DFT results

The reaction Al* + 3 F* + CH3OH(g) → Al vacancy + AlF2(OCH3)(g) + HF(g) at a top Al atom (originally bonded to 4 F and 2 O) on AlOF in amorphous form (rebuilt surface geometry, in-plane cell area 1.39 nm²) was studied in HSE06-D3(BJ)//r²SCAN+rVV10 (remark: r2SCAN+rVV10 missed its lab check on which materials etch; one site of one small amorphous model), where its energy change of the overall reaction per etched atom equals 5.73 eV.
Within HISS, O-site Se in monoclinic HfO2 (P2_1/c, No. 14) (O site with 3 Hf ligands, mean bond length 2.08 Å, net spin moment 0 μB when the charge is +6 and 1 μB when it is +5, metastable geometry at charge +5) (remark: it has rearranged away from the named sites; one charge is never the lowest (negative U); an unsure charge correction; the host also self-traps holes; such barriers missed their lab check, and real ones can be far lower) is found to have a classical barrier to hole trapping by the defect in charge state +5, from configuration-coordinate curves of 0.00 eV and an activation barrier for capture of a hole at charge +5, Marcus model of 0.04 eV.
Within LAK on r²SCAN geometries, an O atom (bonded to 1 In and 2 Ga; 2.95 Å from the defect) at interstitial H (charge -1; as H on metal; nearest metals Ga at 1.6 Å, Zn at 2.1 Å, Ga at 3.2 Å, Zn at 3.4 Å and In at 3.7 Å) in low-density non-crystalline InGaZnO4 (mass density 4.75 g/cm³) (remark: such values missed their lab check; a learned potential made the glass; usually not the lowest form at this charge) is found to have a ¹⁷O quadrupolar coupling constant C_Q of 4.52 MHz.
Within r²SCAN with semicore states, an O atom (bonded to 1 Ga and 3 Zn at 1.88 to 2.07 Å) in amorphous GaZnO_x (Ga/Zn = 1/2) (melt-quench model no. 2, without defects) (remark: such values missed their lab check; a learned potential made the glass) is found to have a ¹⁷O quadrupolar coupling constant C_Q of 3.34 MHz.
gas-phase CH⁺ formation via e⁻ + C2H3 → CH2 + CH⁺ + 2e⁻ (parent molecule: vinyl radical) was studied in B2GP-PLYP-D3(BJ)//ωB97X-D3(BJ) (remark: not checked against measurements), where its thermochemical threshold at 0 K equals 17.79 eV.
the gas-phase dissociation SeMe(vinyl)⁻ (in loosely held pieces) → Se(vinyl)⁻ + CH3 was studied in ωB97M-V//ωB97X-D3(BJ) (remark: not checked against measurements; the ion is at best metastable), where its D(0 K) equals 0.13 eV.
Within r²SCAN-D4//ωB97X-D3(BJ), the gas-phase dissociative ionization e⁻ + TeH(NEtMe) → TeH⁺ + NEtMe + 2 e⁻ (remark: not checked against measurements) is found to have a thermochemical threshold at 0 K of 10.48 eV.
the initially clean (100) surface of MgO after 0.7 O per nm² have each been replaced by 2 Br (surface unit cell of 1.41 nm²) was studied in HSE06//r²SCAN+rVV10, where its modification-induced vacuum level shift, measured against the potential deep inside the slab equals 1.31 eV.
Within PBEsol, tetragonal Al2Zr3 (P4_2/mnm, No. 136) (r2SCAN-relaxed structure) is found to have a Fermi velocity averaged over the Fermi surface of 2.33 ×10⁵ m/s.
Sn-doped antipolar orthorhombic Pbca HfO2 with 37.5% of the cation sites occupied by Sn (no applied stress, one SQS realization with cell contents Hf20Sn12O64) was studied in r²SCAN+rVV10, where its volume per cation site equals 32.78 Å³.
Within LDA, perovskite-type CaTiO3 in which hafnium replaces 1 of the titanium atoms in 8 formula units (stress-free, space group P1, pseudocubic axes a ≤ b ≤ c) (remark: not checked against measurements; functionals disagree on how polar it is; includes local shifts around the defects) is found to have an average polar shift of Ti in the a direction of 0.001 Å, an average polar displacement of Ti along b of 0.018 Å and a mean Ti polar displacement ⟨uc⟩ of 0.026 Å.
Within transition-state theory on optB88-vdW//r²SCAN+rVV10, the reaction WCl5 → WCl4* + Cl* on pristine TiN(100) (in-plane cell area 1.16 nm², pressure of the gas 10 Pa) (remark: r2SCAN+rVV10 missed its lab check on sticking probabilities; the product can fall back, so it assumes a further step that takes 1 s) is found to have a log10 of the net turnover frequency in s⁻¹ at 150 °C, neglecting competing reactions of 1.6, a log10 of the net turnover frequency in s⁻¹ at 250 °C, neglecting competing reactions of 1.4, a log10 of the net turnover frequency in s⁻¹ at 350 °C, neglecting competing reactions of 1.2 and a log10 of the net turnover frequency in s⁻¹ at 450 °C, neglecting competing reactions of 1.1.
Within ωB97M-V//ωB97X-D3(BJ), the gas-phase dissociation MoCl3(OiPr)⁺ → MoCl2(OiPr) + Cl⁺ (remark: not checked against measurements) is found to have a D(0 K) of 8.34 eV.
Within PBEsol, wurtzite AlN with Be on 18.8% of the cation sites and compensating vacancies on 6.25% of the N sites (stress-free, one quasi-random Al39Be9N45 cell) (remark: the same calculation in r2SCAN+rVV10 missed its lab check) is found to have a piezoelectric coupling coefficient kt^2 of 7.7 %.
Within HSE06 on r²SCAN geometries, an O atom (bonded to 1 Ga and 2 Zn; 3.81 Å from the defect) at interstitial H (charge -1; as a hydroxyl; nearest metals Ga at 2.5 Å, Ga at 2.5 Å, Zn at 2.5 Å, Zn at 2.6 Å and Zn at 2.8 Å) in amorphous GaZnO_x (Ga/Zn = 1/1) (remark: such values missed their lab check; a learned potential made the glass; metals trap two of the electrons, and in HSE06 such forms are almost never as stable as charge +1; the sign means little, as η is near 1) is found to have a ¹⁷O quadrupolar coupling constant C_Q of 4.75 MHz.
gaseous BBr3(thf) (name: tribromo(tetrahydrofuran)boron) was studied in PBE0-D3(BJ)//ωB97X-D3(BJ) (remark: not checked against measurements), where its vertical ionization potential equals 8.96 eV, its ionization energy (adiabatic) equals 8.68 eV, its adiabatic electron affinity (anion is a weakly bound complex of fragments) equals 0.51 eV and its anion vertical detachment energy (anion consists of loosely bound fragments) equals 2.14 eV.
Within HSE06 + Boltzmann transport with a constant mean free path, Zr2CuSi4 (Cmcm) (r2SCAN structure, axes c < a < b) (remark: not checked against measurements) is found to have a Δρ⊥/ρ0 (orbital, averaged over three axes, Bλ = 100 T·nm) of 3.1 %, a Δρ⊥/ρ0 (orbital, averaged over three axes, Bλ = 1000 T·nm) of 80 %, an orbital Δρ/ρ (B ∥ I, three-axis average, Bℓ = 100 T nm) of 1.3 % and an orbital Δρ/ρ (B ∥ I, three-axis average, Bℓ = 1000 T nm) of 18 %.
An In atom (bonded to 5 O; 3.26 Å from the defect) at an O vacancy (charge +2; the missing O was bonded to 3 In; nearest metals In at 2.5 Å, In at 2.5 Å, In at 2.5 Å, In at 3.3 Å and Zn at 3.4 Å) in amorphous In-Ga-Zn-O (In:Ga:Zn = 2:1:2) was studied in HSE06 on r²SCAN geometries (remark: such values missed their lab check, which had only other elements; a learned potential made the glass; includes a lasting rearrangement of the glass), where its ¹¹⁵In nuclear quadrupole coupling constant (C_Q) equals 270 MHz.
Within r²SCAN+rVV10, a surface Ru atom (bonded to 6 Al and 4 Ru, and to 2 Cl of the adsorbate; 0.2 Å above the adsorbate-free surface's top heavy atom) beside reacted WCl6 (split into Cl4W (on Al and Ru) and 2 × Cl (on Al and Ru)) on bare RuAl(110) (coverage 1.00 per nm²) (remark: other products may be lower) is found to have a Ru-Al bond length (min) of 2.57 Å, a maximum Ru–Al bond length of 2.70 Å, a shortest Ru–Ru bond length of 2.89 Å, a longest Ru-Ru bond distance of 3.13 Å, a shortest surface–adsorbate Ru–Cl distance of 2.50 Å and a longest surface–adsorbate Ru–Cl bond of 2.51 Å.
Cu in place of one Pd atom in the top plane of the Pd(111) surface was studied in RPBE on rescaled rev-vdW-DF2 geometries (remark: the same calculation in rev-vdW-DF2 missed its lab check on pure metals), where its E_f(Cu_Pd) with respect to solid Cu and Pd equals -0.17 eV and its seg. energy (ref. like site at depth 4.5 Å, negative favors this site) equals 0.11 eV.
Within r²SCAN-D4/SMD//B3LYP-D4, the aqueous cleavage of the Si-O bond of Si(CH3)2(OH)-OSiH3 (a cluster model of a low-k organosilicate) by F⁻ (3 further explicit waters, etchant at 1 mol/L, associative path) (remark: this method missed its lab check) is found to have a Gibbs free energy of the reactant complex relative to the separated reactants at 25 °C of 20.9 kJ/mol, a free energy of the Si–F bond-forming transition state TS1 relative to the isolated reactants at 25 °C of 66.0 kJ/mol, a Gibbs energy of the addition intermediate at 25 °C measured from the isolated reactants of 61.4 kJ/mol, a relative free energy of TS2 at 25 °C (Si-O cleavage, separated reactants taken as zero) of 73.0 kJ/mol and a product-complex free energy at 25 °C, referenced to the free reactants of 26.8 kJ/mol.
Sc substituting for Al paired with an N vacancy at the 180° domain wall on (10-10) in wurtzite AlN (m-plane IDB*, defect in the +1 charge state at (0.333, 0.667, 0) + (0.667, 0.333, 0), nonpolar parent setting, areal density 1/(93 Å²)) was studied in LDA on r²SCAN+rVV10 geometries (remark: not checked against measurements; uncorrected for its images' field, which can attract the wall), where its trapping energy of the defect at the domain wall, positive if attractive equals 0.246 eV and its absolute value of the defect energy difference between the two domains equals 0.000 eV.
Within PBEsol, diffusion of the Co vacancy along the coincidence interface of Si-terminated CoSi2(111) with Ta-terminated WC-type TaN(0001) (near-coincidence 7:12 cell, rotated through 10.9°, TaN layer under -2.2% and -2.2% in-plane strain) (remark: the same calculation in r2SCAN missed its lab check; an idealized interface) is found to have a point-defect segregation energy from bulk CoSi2 (negative if exothermic) of -0.68 eV.
Within r²SCAN+rVV10, a surface Ru atom (bonded to O and 9 Ru, and to Ru of the adsorbate; 1.1 Å below the adsorbate-free surface's top heavy atom) beside the adsorbed product of the step RuCp2 → Ru(C5H5)* + C5H5* on Ru(0001), with a quarter layer of O in hcp hollows (2×2) (coverage 0.99 per nm²) (remark: the product may have lower forms) is found to have a Ru–O bond length of 2.01 Å, a shortest Ru–Ru bond length of 2.59 Å, a longest Ru-Ru bond distance of 2.82 Å and a Ru–Ru bond length to the adsorbate of 2.64 Å.